According to DFT (LDA), wurtzite GaN with Mg on 16.7% of the cation sites and Ti on 16.7% of the cation sites ((0001) film at +2% biaxial strain, one quasi-random Ga32Mg8Ti8N48 cell) (remark: not checked against measurements) has an open-circuit longitudinal sound velocity along the c axis of 7.20 km s⁻¹. According to hybrid DFT (HSE06), wurtzite ZnO in which Li replaces 4.17% of the cations and 2.08% of the O sites are left vacant for charge compensation (unstressed, disorder represented by a single Zn$_{46}$Li$_2$O$_{47}$ quasirandom cell) (remark: not checked against measurements) has an open-circuit longitudinal sound velocity along the c axis of 6.28 km s⁻¹. According to DFT (LDA), wurtzite ZnS with Cd on 8.33% of the cation sites (stress-free, one quasi-random Zn44Cd4S48 cell) (remark: not checked against measurements) has an open-circuit longitudinal sound velocity along the c axis of 5.96 km s⁻¹. According to DFT (LDA), Cd-doped wurtzite ZnO with Cd on 25% of cation sites ((0001) growth plane, 0% biaxial strain, disorder represented by a single quasi-random Zn$_{36}$Cd$_{12}$O$_{48}$ supercell) (remark: not checked against measurements; the gap is narrow, which makes responses unsure) has an open-circuit longitudinal sound velocity along the c axis of 5.90 km s⁻¹. At the r2SCAN+rVV10 level, Ca-Si co-doped wurtzite GaN with 8.33% Ca and 8.33% Si on the cation sites ((0001) growth plane, 0% biaxial strain, disorder represented by a single quasi-random Ga$_{40}$Ca$_4$Si$_4$N$_{48}$ supercell) (remark: not checked against measurements) shows an open-circuit longitudinal sound velocity along the c axis of 7.91 km s⁻¹. At the DFT (r2SCAN) level, Cd-doped wurtzite ZnS with Cd on 33.3% of cation sites (unstressed, disorder represented by a single Zn$_{32}$Cd$_{16}$S$_{48}$ quasirandom cell) (remark: not checked against measurements) shows an open-circuit longitudinal sound velocity along the c axis of 5.38 km s⁻¹.